formula, system, method, remark, upper bound on log10(k∞/s⁻¹) at 200 °C, upper bound on log10(k∞/s⁻¹) at 300 °C, upper bound on log10(k∞/s⁻¹) at 400 °C
the gas-phase reaction BMe2F → BMe2 + F, -, a collision-limit estimate on CCSD(T)//PBE0-D3(BJ), not checked against measurements, -60.4, -46.7, -37.1
the gas-phase reaction BH2(NMe2) → BH2 + NMe2, -, a collision-limit estimate on ωB97M-V//PBE0-D3(BJ), not checked against measurements, -42.1, -31.3, -23.8
gas-phase reaction BCl3(py) → BCl3 + pyridine, py: pyridine, a collision-limit estimate on CCSD(T)//PBE0-D3(BJ), not checked against measurements, 6.0, 8.2, 9.7
the gas-phase reaction AuMe3(PEt3) → AuMe3 + PEt3, -, a collision-limit estimate on ωB97M(2)//PBE0-D3(BJ), not checked against measurements, -1.6, 2.1, 4.7
the gas-phase reaction [Zn(OH)2]2 → 2 Zn(OH)2, -, a collision-limit estimate on ωB97M-V//PBE0-D3(BJ), not checked against measurements, 1.5, 4.3, 6.4
gas-phase reaction Zr(NMe2)3(dmp) → Zr(NMe2)3 + dmp, dmp: 3-dimethylaminopropyl, a collision-limit estimate on CCSD(T)//PBE0-D3(BJ), not checked against measurements, -16.5, -9.8, -5.2
gas-phase reaction In(OEt)3 → In(OEt)2 + OEt, -, a collision-limit estimate on ωB97M(2)//PBE0-D3(BJ), not checked against measurements, -12.6, -6.9, -2.8
gas-phase reaction YBr3 → YBr2 + Br, -, a collision-limit estimate on CCSD(T)//PBE0-D3(BJ), not checked against measurements, -32.8, -24.1, -17.9